1. Ru₅Rh (R32), (101̄0)-oriented surface, slab thickness = 8.1 Å: r²SCAN surface energy 3.50 J m-2
2. Cs₂SiH₆ (Fm3̄m), (110)-oriented surface, slab thickness = 11.8 Å: PET-MAD-S 1.6 (machine-learned potential) surface energy 0.18 J m-2
3. AgAl₃ (P4/nmm), (100)-oriented surface, slab thickness = 8.6 Å: PET-MAD-S 1.6 (machine-learned potential) surface energy 1.12 J m-2
4. PbSnO3 (C2/m), (100) surface, 12.6 Å film: SevenNet-l3i5 (machine-learned potential) surface energy 0.35 J m-2
5. W5Ag2 (C2/m), (100) surface, 9.2 Å film: HSE12s (remark: doubtful: it includes the strain energy of another functional's geometry) surface energy 1.42 J m-2
6. D024 ZrPt₃, (0001)-oriented surface, slab thickness = 16.2 Å: GGA-PBEsol surface energy 2.13 J m-2
7. Ti₃Ni₂ (P4/mmm), (110)-oriented surface, slab thickness = 4.2 Å: GGA-PBEsol surface energy 1.86 J m-2
8. MgHf₂C (R3m), (112̄0)-oriented surface, slab thickness = 9.8 Å: HISS (remark: doubtful: it includes the strain energy of another functional's geometry) surface energy 2.16 J m-2
9. MnCo₃Ga₄ (P4/mmm), (110)-oriented surface, slab thickness = 7.9 Å: r²SCAN surface energy 1.41 J m-2
10. Mg₄AgCu (I422), (100)-oriented surface, slab thickness = 13.0 Å: HSE (remark: doubtful: it includes the strain energy of another functional's geometry) surface energy 0.99 J m-2
11. Hf₂TiCrC₄ (C2/m), (010)-oriented surface, slab thickness = 4.7 Å: r²SCAN (remark: doubtful) surface energy 3.46 J m-2
12. LiCdBO₃ (lithium cadmium borate) (P1̄), (001)-oriented surface, slab thickness = 16.5 Å: r2SCAN+D4 surface energy 0.51 J m-2
13. AgCu₉ (C2/m), (010)-oriented surface, slab thickness = 5.4 Å: r²SCAN surface energy 1.62 J m-2
14. Co2Ni2Cu3 (R-3m), (0001) surface, 14.3 Å film: GGA-PBEsol surface energy 2.23 J m-2
15. CaAgGe2 (Pnma), (001) surface, 11.1 Å film: GGA-PBEsol surface energy 0.50 J m-2
16. ZnGaBi (F4̄3m), (110)-oriented surface, slab thickness = 4.6 Å: r²SCAN surface energy 0.40 J m-2
17. K₂CuIrH₆ (P3̄m1), (112̄0)-oriented surface, slab thickness = 5.6 Å: DFT-LDA surface energy 0.38 J m-2
18. LaAuAs (P3m1), (11-20) surface, 4.4 Å film: PET-OMAD-S (machine-learned potential) surface energy 0.85 J m-2
19. Nb₂C (diniobium carbide) (P3̄m1), (112̄0)-oriented surface, slab thickness = 7.8 Å: optB88-vdW (remark: doubtful: it includes the strain energy of another functional's geometry) surface energy 3.18 J m-2
20. Pb₂CdSeTe₂ (Imm2), (100)-oriented surface, slab thickness = 8.7 Å: GGA-PBEsol surface energy 0.33 J m-2
21. ordered Hg₀.₂Zn₀.₈Se₀.₂Te₀.₈ (R3m), (112̄0)-oriented surface, slab thickness = 8.6 Å: TM (remark: doubtful: it includes the strain energy of another functional's geometry) surface energy 0.26 J m-2
22. BaSe₂S (P4̄2₁m), (100)-oriented surface, slab thickness = 3.5 Å: GGA-PBEsol surface energy 0.49 J m-2
23. ordered GaP₀.₅Sb₀.₅ (P3m1), (112̄0)-oriented surface, slab thickness = 4.1 Å: GGA-PBEsol surface energy 0.44 J m-2
24. Ti2Rh (I4/mmm), (001) surface, 9.7 Å film: r²SCAN surface energy 2.82 J m-2
25. W4Mo3 (C2/m), (001) surface, 10.4 Å film: BEEF-vdW (remark: doubtful: it includes the strain energy of another functional's geometry) surface energy 3.87 J m-2
26. TiMoC2 (R-3m), (10-10) surface, 3.5 Å film: r²SCAN surface energy 2.79 J m-2
27. Mn₂ZnC (R3̄m), (112̄0)-oriented surface, slab thickness = 7.0 Å: GGA-PBEsol surface energy 2.41 J m-2
28. Mg2LaAu4Zn (R-3m), (11-20) surface, 11.3 Å film: HSE (remark: doubtful: it includes the strain energy of another functional's geometry) surface energy 0.92 J m-2
29. Y₂SnN (R3̄m), (112̄0)-oriented surface, slab thickness = 5.2 Å: mBEEF (remark: doubtful: it includes the strain energy of another functional's geometry) surface energy 1.20 J m-2
30. Ti₂Se (C2/m), (001)-oriented surface, slab thickness = 9.1 Å: r2SCAN+SOC (remark: doubtful: it includes the strain energy of another functional's geometry) surface energy 0.67 J m-2
31. LaRhSn2 (Cmcm), (100) surface, 11.3 Å film: BEEF-vdW (remark: doubtful: it includes the strain energy of another functional's geometry) surface energy 1.02 J m-2
32. ZrSi₂O₆ (C2/c), (001)-oriented surface, slab thickness = 10.2 Å: MACE-MPA-0 (machine-learned potential) surface energy 1.42 J m-2